Simulation summary

With HSE06 hybrid DFT, we obtain for Ta2Nb2CN3 in Amm2 (remark: doubtful: it includes the strain energy of another functional's geometry) a formation energy per atom of -1.05 eV atom⁻¹.